formula; space group; system; theory; outward relaxation relative to the bulk-terminated position [Å]; magnitude of the lateral shift from the unrelaxed bulk position [Å]; q_Bader [e]; minimum Cu-Au distance [Å]
tetragonal CuAu; P4/mmm, tetragonal; (0 0 1) face, L1₀, 17.9 Å slab, relaxed 1×1 cell, cleaved between planes 1.79 Å apart into Cu- and Au-terminated faces, on the Au-terminated face, Cu atom 1.75 Å below the top atom; r2SCAN; 0.02; 0.00; 0.38; 2.667